Computed values

When a Zn atom (bonded to 4 O; 3.71 Å from the defect) at an O vacancy holding one H (charge +1; as H on metal; the missing O was bonded to 2 In and 2 Zn; nearest metals In at 2.0 Å, Zn at 2.2 Å, Zn at 2.2 Å, In at 2.6 Å and Zn at 3.2 Å) in amorphous InGaZnO4 is calculated with HSE06 on r²SCAN geometries (remark: such values missed their lab check; a learned potential made the glass), the ⁶⁷Zn NMR quadrupolar coupling parameter C_Q is 35.6 MHz.

When Li2AgAl [F-43m] (r2SCAN structure) is calculated with r²SCAN + spin-orbit coupling + Boltzmann transport with a constant mean free path (remark: not checked against measurements), the transverse orbital magnetoresistance Δρ/ρ at Bλ = 100 T nm (averaged over three axes) is 0.47 %, the transverse orbital magnetoresistance Δρ/ρ at Bλ = 1000 T nm (averaged over three axes) is 17 %, the orbital LMR at B × MFP = 100 T nm (mean of three axes) is 0.25 % and the orbital LMR at B × MFP = 1000 T nm (mean of three axes) is 8.7 %.

When the bcc Mo(110) / I4/mmm Pt2Si(112) junction (layers listed bottom to top, 6:2 commensurate supercell, up to 2.9% strain, close-packed directions misaligned by 16° between successive crystals) is calculated with r2SCAN (remark: this method missed its lab check; an idealized interface), the W_adh, Pt2Si on Mo is 3.64 J m-2.

When N on Te's site in alpha-GeTe [R3m] is calculated with DD-RSH-CAM, the nearest-neighbor N-Ge distance (charge state -1) is 1.92 Å and the off-center displacement of N (charge state -1) is 0.84 Å.

We ran RPBE-D3//r²SCAN+rVV10 on Zr(NMe2)4 adsorbed on Si(100)-(2×1), with one Cl on each dimer atom (associative (non-dissociative) adsorption at 0.85 nm⁻²) (remark: not checked against measurements; the gap nearly closes, so it's sensitive to the cell and method; at best metastable, as a reacted form is lower in r2SCAN+rVV10) and found that its adsorption energy (negative if bound) is -0.57 eV.

When YPdSn [Pnma] (r2SCAN structure, axes b < a < c) is calculated with HSE06 + Boltzmann transport with a constant mean free path (remark: the same calculation in r2SCAN missed its lab check; a component's sign depends on the scattering that is assumed), the ordinary R_H (B ∥ a, B → 0, 295 K) is 6.16 ×10⁻¹⁰ m³/C, the ordinary Hall effect (OHE) coefficient in a weak b-axis magnetic field at 295 K (negative for electrons) is -0.529 ×10⁻¹⁰ m³/C, the ordinary weak-field Hall coefficient at 295 K with the field along the c axis (negative for electron-like carriers) is 3.17 ×10⁻¹⁰ m³/C and the direction-averaged ordinary low-field Hall coefficient R_H at 295 K (negative for electrons) is 2.93 ×10⁻¹⁰ m³/C.

We ran HSE06 on r²SCAN+rVV10 geometries on a vacuum-separated ZrO2 (011) slab containing 8 cation planes and constructed from the non-centrosymmetric orthorhombic structure (space group Pca2_1) (polar axis along c, under +1.5% biaxial strain, 1 OH⁻ adsorbed on the positive surface and 1 H⁺ on the negative surface per 39 Å² cell) (remark: not checked against measurements; rough, as the bare film leaves this phase) and found that its ΔE_rxn per pair of charges added to the faces (clean-slab reference, H2O consumed, exothermic if negative) is -0.551 eV.

We ran LAK on r²SCAN geometries on an O atom (bonded to 2 Ga and 1 Zn; 3.17 Å from the defect) at interstitial H (charge -1; as H on metal; nearest metals In at 1.8 Å, Zn at 2.2 Å, Zn at 2.9 Å, Zn at 2.9 Å and Ga at 3.1 Å) in amorphous oxide with a metal composition of In:Ga:Zn = 1:3:2 (remark: such values missed their lab check; a learned potential made the glass; usually not the lowest form at this charge; includes a lasting rearrangement of the glass) and found that its ¹⁷O quadrupolar coupling constant C_Q is 4.18 MHz.

When the reaction 1/2 [Cu(iPr-amd)]2(g) + 7/2 [Al(CH3)2Cl]2(g) + 7/2 H2(g) → CuAl2(s) + Al(iPr-amd)(CH3)2(g) + 4 Al(CH3)3(g) + 7 HCl(g) (iPr-amd: N,N'-diisopropylacetamidinate) is calculated with rev-vdW-DF2 (remark: this method missed its lab check, putting depositions too far uphill), the E_elec(products) − E_elec(reactants) is 10.31 eV, the ΔG_rxn (200 °C, each gas at 1 bar) is 6.39 eV, the ΔG_rxn (300 °C, each gas at 1 bar) is 5.62 eV and the ΔG_rxn (400 °C, each gas at 1 bar) is 4.87 eV.

When perovskite LaScO3 ((110) film at 0% biaxial strain, space group P-1, pseudocubic axes a ≤ b, single domain at 0 K and fixed strain) is calculated with PBEsol (remark: not checked against measurements), the lowest principal static dielectric constant is 29.7, the intermediate principal static dielectric constant is 32.4 and the max. principal static k-value is 33.2.

We ran r²SCAN+rVV10 on a top In atom (originally bonded to 5 O) carrying 3 Cl and 1 NH3 (the surface has 3 H on its O atoms) on bare bixbyite In2O3(111) (1.78 nm² cell) (remark: a state may be metastable) and found that its Bader charge on In is 1.76 e, its total ligand charge from Bader analysis is -1.73 e, its outward displacement Δz of the indium atom is 2.60 Å, its shortest In–surface bond length is 2.16 Å and its residual coordination number of the In atom to the surface is 1.

We ran B3LYP-D4/C-PCM on the third transition state in the aqueous cleavage of the Si-O bond of SiF3-OSi(NH2)3 (a cluster model of silicon oxynitride) by HF with H3O⁺ (3 further explicit waters, etchant at 1 mol/L, its parts already together, associative path; at this point: H transfer) and found that its Si-O bond distance (bond to the leaving group) is 1.804 Å and its magnitude of the imaginary vibrational frequency is 392 1/cm.

When an ordered alloy with indium at a site fraction x = 1/6 on the gallium sublattice of GaN (gallium(III) nitride) [P63mc, #186] (wurtzite-type, uncharged Ga5InN6 cell in space group P31m, under pure shear stress along [-12-10] on (10-10), remaining stresses relaxed) is calculated with r2SCAN, the shear component of the Cauchy stress at an imposed shear strain of 21% is 16.4 GPa, the shear component of the Cauchy stress at an imposed shear strain of 24.5% is 17.5 GPa, the shear component of the Cauchy stress at an imposed shear strain of 28% is 17.7 GPa and the shear component of the Cauchy stress at an imposed shear strain of 31.5% is 17.2 GPa.

When the reaction GeH4(g) → GeH3* + H* (dissociative adsorption; GeH3 goes to the C atom and H to the Si atom) at an atom of a step's edge and a top atom bonded to it (bare Si and bare C) on otherwise H-covered 4H-SiC(000-1) with bilayer steps (2.62 nm² cell) is calculated with rev-vdW-DF2//r²SCAN+rVV10 (remark: r2SCAN+rVV10 missed its lab check on barriers), the activation energy from the adsorbed state is 0.35 eV, the apparent barrier referenced to separated reactants is 0.01 eV, the activation energy of the reverse reaction is 2.75 eV and the overall energy barrier (largest rise from any state to a later one) is 0.35 eV.

When gaseous SO2(OH) (name: hydroxodioxosulfur) is calculated with ωB97X-D3(BJ), the zero-point energy is 0.620 eV, the min. harmonic vib. freq. is 303 1/cm and the maximum harmonic vibrational wavenumber is 3795 1/cm.

When Cu_i in amorphous LaAlO3 (q = 0, cell-to-cell mean) is calculated with DD-PBE0 on r²SCAN geometries (remark: not checked against measurements; a learned potential made the glass; charge or spin leaves the guest in some cells), the migration energy barrier to a distance of 10 Å, referenced to the lowest site is 1.49 eV.

When the reaction Si(nPr)(OMe)3 → C6H15O3Si* + H* (by C-H scission; Si(nPr)(OMe)3 = trimethoxy(propyl)silane) on bare W(110) surface (supercell area 1.13 nm², p_gas = 10 Pa) is calculated with transition-state theory on optB88-vdW//r²SCAN+rVV10 (remark: r2SCAN+rVV10 missed its lab check on sticking probabilities; the adsorbed molecule has a nearly broken bond; with estimated vibrations), the Arrhenius activation energy E_a with the adsorbed state as initial state, T = 250 °C is 0.51 eV and the base-10 logarithm of the unimolecular rate constant from the adsorbed state in s⁻¹ at 250 °C is 8.7.

When RuO4 adsorbed on methylated amorphous SiO2 (a model of SiOCH), with 2.8 Si-CH3 and 1.4 OH per nm² (1.45 nm² cell) is calculated with r²SCAN+rVV10 (remark: a lower, reacted state exists; one patch of a glass that a learned potential made; the slab may have a lower form), the shortest O–H distance between the molecule and the surface (O in the molecule, H in the surface) is 2.04 Å and the net Bader charge of the adsorbed molecule is -0.03 e.

When gaseous AlMe(nBu)⁻ (singlet, anion of: butyl(methyl)aluminium) is calculated with ωB97X-D3(BJ), the shortest center-to-ligand Al-C distance is 2.046 Å, the longest Al–C distance from the central atom to a ligand is 2.052 Å and the C–Al–C angle is 96 degrees.

When an O atom (neighbours Ga at 1.90 Å (which has 4 O), Zn at 1.96 Å (3 O), Zn at 2.03 Å (5 O), Zn at 2.07 Å (3 O); 2.93 Å from the defect) at an O vacancy (charge 0; the missing O was bonded to 1 Ga and 3 Zn; nearest metals Ga at 1.6 Å, Zn at 1.6 Å, Zn at 1.9 Å, Zn at 2.5 Å and Zn at 3.3 Å) in amorphous In-Ga-Zn oxide (In:Ga:Zn = 1:3:6) (1 eV broadening, energy scale calibrated to ZnO's measured peak) is calculated with LAK with a full core hole on r²SCAN geometries (remark: such values missed their lab check; a learned potential made the glass), the oxygen K-edge XAS onset (0.25 Mb cross-section threshold) is 532.28 eV, the center of mass of the O K-edge XAS spectrum between 528 and 548 eV is 538.86 eV, the energy of the 1st of 3 peaks in the oxygen K-edge X-ray absorption spectrum is 534.2 eV, the energy of the 2nd of 3 peaks in the O K-edge XANES is 537.6 eV and the O K-edge absorption peak energy (3rd of 3 peaks) is 546.2 eV.

We ran r²SCAN on HSE06 geometries on interstitial N in monoclinic HfO2 [P21/c] (charge +2, spin 1/2, about C1 symmetry, nucleus: O with 1 N at 1.36 Å and 3 Hf at 2.24 to 2.42 Å, 1.36 Å from the atom with the most spin) (remark: in a test radical the isotropic part was over 25% off the all-electron value) and found that its ¹⁷O A_iso is -22.2 MHz and its ¹⁷O dipolar hyperfine coupling T (A∥ = a_iso + 2T) is -21.7 MHz.

When Cu_i in amorphous La2Si2O7 (charge state 0, averaged over the lowest-energy site in each cell) is calculated with r2SCAN (remark: not checked against measurements; a learned potential made the glass; charge or spin leaves the guest in some cells), the incorporation energy with respect to bulk Cu is 2.40 eV and the solution energy relative to an isolated Cu atom is -1.50 eV.

We ran r²SCAN+rVV10 on the band of the C-H stretch of CH bonded to two C and Ru (the higher in wavenumber of 2 such; 3 modes per cell) at the reacting site after the step aniline → NHPh* + H* (aniline dissociates at a bond to H) on bare Ru(0001) surface (in-plane cell area of 1.0 nm²) (remark: such values missed their lab check in r2SCAN+rVV10; the product may have lower forms) and found that its min. harmonic freq. in the band is 3120 1/cm and its position of the band's highest-lying mode in the harmonic approximation is 3141 1/cm.

We ran a collision-limit estimate on ωB97M(2)//PBE0-D3(BJ) on the gas-phase reaction TaCl4(OH) → TaCl3(OH) + Cl (remark: not checked against measurements) and found that its common logarithm of an upper bound on the high-pressure-limit rate constant in s⁻¹ at 200 °C is -23.6, its common logarithm of an upper bound on the high-pressure-limit rate constant in s⁻¹ at 300 °C is -16.5 and its common logarithm of an upper bound on the high-pressure-limit rate constant in s⁻¹ at 400 °C is -11.4.

We ran LAK with a full core hole on r²SCAN geometries on an O atom (neighbours Ga at 2.01 Å (which has 5 O), In at 2.07 Å (5 O), In at 2.08 Å (6 O), Zn at 2.18 Å (5 O)) in amorphous oxide with a metal composition of In:Ga:Zn = 2:1:1 (quench 2, defect-free, rearranged to lower energy, 1 eV broadening, energies calibrated to expt. ZnO peak) (remark: not checked against measurements; a learned potential made the glass) and found that its O K-edge XANES peak height (absolute cross section, peak 1 of 3) is 1.18 Mb, its oxygen K-edge photoabsorption cross section at peak 2 of 3 is 0.72 Mb and its O K-edge XANES peak cross-section (peak 3 of 3) is 0.56 Mb.

We ran ωB97M-V/SMD//B3LYP-D4 on Si(NH2)(OH)2–NHSiH3 in an aqueous environment (reactant, before attack at the bond written as a dash) and found that its Si-N WBO (bond to leaving group) is 0.77, its q_IAO(central Si) is 1.86 e, its IAO partial charge of the leaving nitrogen atom is -1.21 e, its E_HOMO is -9.801 eV and its LUMO level (possibly a diffuse orbital) is 0.714 eV.

When the reaction O-H* + MoCl5 → O-MoCl4* + HCl at a full inhibitor layer of CF3COOH (bound by CF3COOH + OH* → C2O2F3* + H2O; 3.6 per nm²) on a-Al2O3 slab with 7.2 surface OH per nm² (supercell area 1.11 nm², p_gas = 10 Pa) is calculated with transition-state theory on HSE06-D3(BJ)//r²SCAN+rVV10 (remark: not checked against measurements; one patch of a glass that a learned potential made; the slab has a lower form; with estimated vibrations), the Arrhenius activation energy E_a with the adsorbed state as initial state, T = 400 °C is 2.13 eV, the base-10 logarithm of the unimolecular rate constant from the adsorbed state in s⁻¹ at 400 °C is -2.7, the log10(k_rev/s⁻¹) at 400 °C is 4.6 and the log10 of the reaction probability per surface collision at 400 °C is -17.2.

We ran CCSD(T)//ωB97X-D3(BJ) on the bimolecular gas-phase exchange HfI4 + SiH2Cl2 → HfClI3 + SiH2ClI (remark: not checked against measurements; its basis overbinds saddles with such heavy atoms, so the barrier is probably too low) and found that its enthalpy of the singlet transition state relative to the separated reactants at 298 K is 81.6 kJ mol⁻¹.

We ran r²SCAN+rVV10 on Cl-covered InP(110) at a coverage of 5.4 Cl atoms/nm², starting from the clean surface (surface area of 1.47 nm² per cell) (remark: a rebuilt layer, which a real surface needn't reach) and found that its pre-modification mean Bader charge of surface P that becomes bonded to 1 added Cl is -0.82 e and its mean QTAIM (Bader) atomic charge of surface P in the modified surface, 1 added Cl attached is 0.26 e.

When an O atom (bonded to 2 In, 1 Ga and 1 Zn at 1.91 to 2.32 Å) in amorphous oxide with a metal composition of In:Ga:Zn = 2:1:2 (pristine, quenched model 2) is calculated with r2SCAN (remark: such values missed their lab check; a learned potential made the glass; the sign means little, as η is near 1), the ¹⁷O quadrupolar coupling constant C_Q is 2.69 MHz and the EFG tensor asymmetry is 0.96.

When a Ga atom (bonded to 4 O; 2.42 Å from the defect) at interstitial H (charge -1; as a hydroxyl; nearest metals Ga at 2.4 Å, Ga at 2.5 Å, In at 2.7 Å, Ga at 2.8 Å and In at 3.0 Å) in amorphous indium-gallium oxide (3:1 In:Ga) is calculated with LAK on r²SCAN geometries (remark: such values missed their lab check; a learned potential made the glass; it may ionize in a larger cell; metals trap two of the electrons, and in HSE06 such forms are almost never as stable as charge +1; includes a lasting rearrangement of the glass), the ⁷¹Ga quadrupole coupling constant (C_Q) is 14.6 MHz.

We ran RPBE on Ni-decorated Σ3 (111)[1-10] STGB of BCC Mo (areal solute density 1.45 atoms/nm²) (remark: the same calculation in r2SCAN missed its lab check) and found that its ΔE_seg of the lowest-energy segregation site vs. the most stable bulk Mo site (negative = favourable) is -1.35 eV.